Computed values

| Crystal | Space group | Theory | Result |
|---|---|---|---|
| V2W2Mo5 | P-1 | r²SCAN | unscreened intraband plasma energy 6.82 eV; minimum unscreened plasma energy over polarizations 6.52 eV; lowest plasmon energy 10.97 eV; negative of the ratio of the real to the imaginary part of the permittivity at 633 nm 0.07; solar absorptance of an opaque sample 35 %; visible light transmission (VLT) through a 10 nm film 16 % |
| CaMg11Zn | C2/m | r²SCAN | unscreened intraband plasma energy 4.89 eV; minimum unscreened plasma energy over polarizations 4.60 eV; lowest plasmon energy 10.71 eV; negative of the ratio of the real to the imaginary part of the permittivity at 633 nm 1.8; solar absorptance of an opaque sample 16 %; visible light transmission (VLT) through a 10 nm film 23 % |
| BaMg2RhIn | P4/mmm | r²SCAN | unscreened intraband plasma energy 3.27 eV; minimum unscreened plasma energy over polarizations 3.13 eV; lowest plasmon energy 10.11 eV; solar absorptance of an opaque sample 57 %; visible light transmission (VLT) through a 10 nm film 30 %; hyperbolic window width 0.00 eV |
| Ca2Ni3Zn2 | C2/m | r²SCAN | unscreened intraband plasma energy 3.88 eV; minimum unscreened plasma energy over polarizations 3.27 eV; lowest plasmon energy 11.78 eV; negative of the ratio of the real to the imaginary part of the permittivity at 633 nm 0.30; solar absorptance of an opaque sample 39 %; visible light transmission (VLT) through a 10 nm film 25 % |